DFT results

Within DFT (PBEsol), AgAuPdSn in P3m1, #156 is found to have a lowest Γ-point phonon frequency excluding acoustic modes (imaginary reported as negative) of 51.85 cm⁻¹.
A (0 0 1) slab of F3V in Pnma, #62 (7.8 Å thick) was studied in PET-OMat-S (machine-learned potential), where its surface formation energy equals 0.8 J m-2.
Within r2SCAN meta-GGA, the (100) surface of Cu2GeSSe2 in Cmc21 (5.8 Å film) is found to have a surface formation energy of 0.2 J m-2.
Within DFT (PBEsol), a (0 1 0) slab of ordered Cd0.25Hg0.25Zn0.5Te in Cm, #8 (4.4 Å thick) is found to have an IP of 5.5 eV.